ThCr2Si2-type YIr2Si2 by r2SCAN -> rms Fermi velocity 5.74 10⁵ m/s, ωp,a 3.86 eV, b-axis plasma energy ħω_p 3.86 eV, plasma frequency along the c axis 5.47 eV
Mn3Co3Ga2 (R3m) by r2SCAN -> rms Fermi velocity 3.87 10⁵ m/s, ωp,a 3.43 eV, b-axis plasma energy ħω_p 3.43 eV, plasma frequency along the c axis 2.07 eV
CoAl4 (Imma) by r2SCAN -> rms Fermi velocity 6.20 10⁵ m/s, ωp,a 5.41 eV, b-axis plasma energy ħω_p 3.33 eV, plasma frequency along the c axis 3.92 eV
TiRh4In3 (Im-3m) by r2SCAN -> rms Fermi velocity 4.53 10⁵ m/s, ωp,a 3.82 eV, b-axis plasma energy ħω_p 3.82 eV, plasma frequency along the c axis 3.82 eV
NiIr3Si2 (P-4m2) by r2SCAN -> rms Fermi velocity 6.97 10⁵ m/s, ωp,a 7.10 eV, b-axis plasma energy ħω_p 7.10 eV, plasma frequency along the c axis 6.42 eV
Ni5Si3 (P63/mcm) by r2SCAN -> rms Fermi velocity 3.84 10⁵ m/s, ωp,a 3.13 eV, b-axis plasma energy ħω_p 3.13 eV, plasma frequency along the c axis 4.36 eV
GdPd2Al3 (P6/mmm) by r2SCAN -> rms Fermi velocity 6.35 10⁵ m/s, ωp,a 4.76 eV, b-axis plasma energy ħω_p 4.76 eV, plasma frequency along the c axis 5.05 eV
Rh5HgGa4 (P4/mmm) by r2SCAN -> rms Fermi velocity 7.13 10⁵ m/s, ωp,a 4.81 eV, b-axis plasma energy ħω_p 4.81 eV, plasma frequency along the c axis 4.19 eV
FeAl6 (Cmcm) by r2SCAN -> rms Fermi velocity 4.17 10⁵ m/s
ZrWSi (Pnma) by r2SCAN -> rms Fermi velocity 4.15 10⁵ m/s, ωp,a 3.59 eV, b-axis plasma energy ħω_p 2.70 eV, plasma frequency along the c axis 3.12 eV
MnCo5Ga4 (R-3m) by r2SCAN -> rms Fermi velocity 2.92 10⁵ m/s, ωp,a 4.17 eV, b-axis plasma energy ħω_p 4.17 eV, plasma frequency along the c axis 0.98 eV
Co2TiGa (Fm-3m) by r2SCAN -> rms Fermi velocity 5.18 10⁵ m/s, ωp,a 3.80 eV, b-axis plasma energy ħω_p 3.80 eV, plasma frequency along the c axis 3.80 eV
L12 MnNi3 (Pm-3m) by r2SCAN -> rms Fermi velocity 5.79 10⁵ m/s, ωp,a 5.90 eV, b-axis plasma energy ħω_p 5.90 eV, plasma frequency along the c axis 5.90 eV
LaAl (Cmcm) by r2SCAN -> rms Fermi velocity 4.38 10⁵ m/s, ωp,a 1.92 eV, b-axis plasma energy ħω_p 2.53 eV, plasma frequency along the c axis 2.99 eV
CeCoAl4 (Pmma) by r2SCAN -> rms Fermi velocity 2.44 10⁵ m/s, ωp,a 1.74 eV, b-axis plasma energy ħω_p 1.71 eV, plasma frequency along the c axis 1.69 eV
Sc2W3Si4 (Pnma) by r2SCAN -> rms Fermi velocity 1.71 10⁵ m/s, ωp,a 1.15 eV, b-axis plasma energy ħω_p 1.43 eV, plasma frequency along the c axis 1.03 eV
MnRh6Zn5 (Cmmm) by r2SCAN -> rms Fermi velocity 3.53 10⁵ m/s, ωp,a 4.14 eV, b-axis plasma energy ħω_p 3.22 eV, plasma frequency along the c axis 3.34 eV
CsCl-type ScCu by r2SCAN -> rms Fermi velocity 5.73 10⁵ m/s, ωp,a 5.60 eV, b-axis plasma energy ħω_p 5.60 eV, plasma frequency along the c axis 5.60 eV
WIr2 (Cmcm) by r2SCAN -> rms Fermi velocity 4.44 10⁵ m/s, ωp,a 2.69 eV, b-axis plasma energy ħω_p 3.59 eV, plasma frequency along the c axis 6.08 eV
TiCo4Al3 (I4/mmm) by r2SCAN -> rms Fermi velocity 5.21 10⁵ m/s, ωp,a 4.74 eV, b-axis plasma energy ħω_p 4.74 eV, plasma frequency along the c axis 0.77 eV
HfFeAl (Cmcm) by r2SCAN -> rms Fermi velocity 2.52 10⁵ m/s, ωp,a 1.95 eV, b-axis plasma energy ħω_p 1.76 eV, plasma frequency along the c axis 2.30 eV
TiIr2 (I41/amd) by r2SCAN -> rms Fermi velocity 4.46 10⁵ m/s, ωp,a 5.31 eV, b-axis plasma energy ħω_p 5.31 eV, plasma frequency along the c axis 2.82 eV
Ir2Pt (P-3m1) by r2SCAN -> rms Fermi velocity 5.83 10⁵ m/s, ωp,a 8.65 eV, b-axis plasma energy ħω_p 8.65 eV, plasma frequency along the c axis 7.26 eV
rhombohedral Mn5Al8 by r2SCAN -> rms Fermi velocity 1.85 10⁵ m/s, ωp,a 1.67 eV, b-axis plasma energy ħω_p 1.67 eV, plasma frequency along the c axis 1.50 eV
MnRhSi (Pnma) by r2SCAN -> rms Fermi velocity 4.60 10⁵ m/s, ωp,a 3.16 eV, b-axis plasma energy ħω_p 3.52 eV, plasma frequency along the c axis 3.06 eV
Rh5Ga2Ge (Pbam) by r2SCAN -> rms Fermi velocity 2.82 10⁵ m/s, ωp,a 2.28 eV, b-axis plasma energy ħω_p 2.09 eV, plasma frequency along the c axis 3.12 eV
TaRh4Al5 (P4/mmm) by r2SCAN -> rms Fermi velocity 5.42 10⁵ m/s, ωp,a 3.97 eV, b-axis plasma energy ħω_p 3.97 eV, plasma frequency along the c axis 3.48 eV
ZrMn4Al8 (I4/mmm) by r2SCAN -> rms Fermi velocity 3.68 10⁵ m/s
Cu5Al6 (Immm) by r2SCAN -> rms Fermi velocity 8.95 10⁵ m/s
TiWSi (Pnma) by r2SCAN -> rms Fermi velocity 3.79 10⁵ m/s, ωp,a 3.63 eV, b-axis plasma energy ħω_p 2.71 eV, plasma frequency along the c axis 3.25 eV
LaIr3Ge2 (Imma) by r2SCAN -> rms Fermi velocity 6.07 10⁵ m/s, ωp,a 4.61 eV, b-axis plasma energy ħω_p 2.10 eV, plasma frequency along the c axis 1.99 eV
LaMg2Ni9 (R-3m) by r2SCAN -> rms Fermi velocity 2.67 10⁵ m/s, ωp,a 3.20 eV, b-axis plasma energy ħω_p 3.20 eV, plasma frequency along the c axis 2.74 eV